Y2IrRh3Ge4 (space group C222), Bi substituting for Ge (next to 1 Ge and 4 Rh), 1 in 12 by optB88-vdW → density of states N(E) averaged over approximately E_F ± 0.4 eV 0.481 states/eV per atom
tetragonal Pd5CrP (space group P4/mmm), As_P, 1/4 substitution by DFT-PBEsol → density of states N(E) averaged over approximately E_F ± 0.4 eV 0.708 states/eV per atom, spin polarization P close to the Fermi level 72.34 %, net spin magnetisation per cell 13.38 μ_B, max. atomic spin moment m_s 3.122 μ_B
tetragonal MnPt7Ge2Bi2 (space group I4/mmm), N_i^×, 24-atom supercell by DFT (r2SCAN) → density of states N(E) averaged over approximately E_F ± 0.4 eV 0.443 states/eV per atom, spin polarization P close to the Fermi level 8.61 %, net spin magnetisation per cell 8.431 μ_B, max. atomic spin moment m_s 4.178 μ_B
HfPt9Zn2 (space group P4/mmm) by rev-vdW-DF2 → density of states N(E) averaged over approximately E_F ± 0.4 eV 0.690 states/eV per atom